Ti (titanium) (P6_3/mmc), V substituting for Ti at the I2 intrinsic stacking fault on (0001)
functional: DFT (r2SCAN)
remark: this method missed its lab check; an electronic state is unsure; this method probably overstates the magnetism
Δγ per 1% of sites (dilute random solution estimate): -12.2 mJ/m²